SevenNet-0 (machine-learned potential) gives As incorporated on the P sublattice (3-fold site) in Al₅BN₄P₂ [P3m1] (1 in 8) a substitution energy E_sub of 0.75 eV.
PBEsol predicts that Mg incorporated on the Na sublattice in GaNaH₄ [Cmcm] (1 in 6) (remark: doubtful) has a ⟨d_NN⟩ (dopant site, 8-fold coordination) of 2.309 Å and a relative change in volume per atom of -1.962 %.
rVV10 gives CrMo₂Ta₃N₆ [P3m1] a density of states N(E) averaged over approximately E_F ± 0.4 eV of 0.475 states/eV per atom.
MACE-MPA-0+D3(BJ) (machine-learned potential) predicts that C incorporated on the N sublattice (site 4 of 6) in AlGaN₂ [Cm] (1 in 18) has a substitution energy E_sub of 3.36 eV.
HSE06@PBE gives a (100) surface slab of ZnMg₃O₄ (about 8 Å thick, with Sn for the outermost Mg) an ionization potential (IP) of 4.95 eV.
HSE06@PBE gives GaS [P6̄m2] a computed E_g^dir of 2.505 eV. Experiment gives GaS (phase not stated) a smallest direct gap of 3.05 eV (single crystal, 77 K).
PBEsol predicts that the (112̄0) facet of SiSn [P6₃mc] (8.5 Å film, hydrogen-capped) has an EA of 3.28 eV.
revPBE gives the (1 0 0) facet of stishovite (SiO₂) (14.7 Å film) an EA of 3.53 eV. Experimentally, SiO2 (amorphous) has an electron affinity of 0.9 eV (300 K, approximate).
PBEsol predicts that the (1 0 0) facet of GeSi₃ [C2/m] (12.6 Å film, hydrogen-capped) has an EA of 3.90 eV.
PBE gives Hf incorporated on the Ti sublattice (site 2 of 2) in NiCoTi₂Si₂ [Pmn2₁] (25% Hf) a unit cell dimension a of 3.703 Å, a cell parameter along the b axis of 6.222 Å, a lattice constant c of 7.029 Å, a ⟨d_NN⟩ (dopant site, 11-fold coordination) of 2.777 Å and a relative change in volume per atom of 2.900 %.
PBEsol predicts that Ti incorporated on the vanadium sublattice in VScSi₂S₂ [P4mm] (1 in 4) (remark: doubtful: it includes the strain energy of another functional's geometry) has a substitution energy E_sub of -1.46 eV.
PBE predicts that TiHf₃C₂N₂ [P4mm] has a density of states N(E) averaged over approximately E_F ± 0.4 eV of 0.238 states/eV per atom.